{"formula": "TiCuGaAl", "sg": "#47", "xc": "HSE06", "formation energy per atom [eV atom⁻¹]": -0.41}
{"formula": "MgCdZnS3", "sg": "R3m", "xc": "SevenNet-l3i5+D3(BJ) (machine-learned potential)", "formation energy per atom [eV atom⁻¹]": -1.00}
{"formula": "K2HgBr3Cl", "sg": "Cm", "xc": "r2SCAN", "formation energy per atom [eV atom⁻¹]": -1.50}
{"formula": "Ti4Ru3Al", "sg": "P4/mmm", "xc": "HSE06", "formation energy per atom [eV atom⁻¹]": -0.81}